Calculated properties

1. orthorhombic NbKO3 (Amm2, #38), ε_biax = -1.6% in the (010) plane: MS-B86bl energy relative to the unstrained cell 6.686 meV/atom, mean in-plane stress, positive in tension -4.749 GPa
2. Nb3Co2Cu (P-3m1): DFT-PBEsol elastic constant C33 330.5 GPa, elastic constant C44 29.20 GPa, Poisson's ratio (Hill average) 0.375, longitudinal speed of sound in a polycrystal 5.477 km/s, transverse speed of sound in a polycrystal 2.446 km/s, elastic Debye temperature 341.3 K
3. monoclinic ordered Sn0.2Si0.2Ge0.6 (C2/m, #12): PET-OMAD-S (machine-learned potential) shear modulus (Hill average) 32.43 GPa, Young's modulus (Hill average) 82.72 GPa, highest zone-centre vibration of the computed cell 435.4 cm⁻¹, energy of mixing from SnSi4 and SnGe4 in the C2/m structure 0.579 meV/atom, Poisson's ratio (Hill average) 0.275, Vickers hardness (empirical estimate) 4.897 GPa
4. tetragonal Mg4CdS4Se (I-4m2, #119): DFT-PBEsol (remark: without LO-TO splitting) top optical phonon 391 cm⁻¹
5. orthorhombic NiSbTe (Pmn21, #31): DFT-r2SCAN electron-phonon coupling constant λ 0.319, electrons' mean free path at 300 K 8.382 nm
6. tetragonal Cu4Ni (I4/m, #87): r2SCAN+rVV10 density of states within about 0.4 eV of the Fermi level 0.499 states/eV per atom
7. tetragonal CuNiCo (I4mm, #107): DFT-PBEsol bulk modulus 208 GPa
8. monoclinic SnHf2S6 (C2/m, #12): HSE06+D3(BJ) bulk modulus 44 GPa
9. rhombohedral Al4InN2P3 (R3m, #160), ε_biax = +3% in the (10-10) plane: HISS+SOC theoretical smallest direct gap 0.642 eV, energy relative to the unstrained cell 21.80 meV/atom, mean in-plane stress, positive in tension 6.723 GPa
10. tetragonal Ge13C (I-4m2, #119), ε_biax = +1% in the (001) plane: r2SCAN+SOC density of states within about 0.4 eV of the Fermi level 0.078 states/eV per atom
11. monoclinic Ga2B2NAs3 (Cm, #8): DFT-PBEsol energy of formation 0.11 eV per atom
12. tetragonal Al2CuRh3 (P4/mmm, #123): DFT-HSE06 density of states within about 0.4 eV of the Fermi level 0.322 states/eV per atom